First-principles data

We ran r2SCAN meta-GGA on tetragonal Pt5InSi (#123) and found that its resistivity from phonons at 300 K (in the basal plane) is 14.55 μΩ cm, its resistivity from phonons at 300 K (along c) is 18.60 μΩ cm, its electron-phonon coupling constant λ is 0.302 and its electrons' mean free path at 300 K is 10.78 nm.

We ran DFT (PBEsol) on CaCuGeSi2 (I4mm) (on the lattice of CaPtGeSi2) and found that its resistivity from phonons at 300 K (in the basal plane) is 14.39 μΩ cm, its resistivity from phonons at 300 K (along c) is 67.52 μΩ cm, its electron-phonon coupling constant λ is 0.482 and its electrons' mean free path at 300 K is 9.740 nm.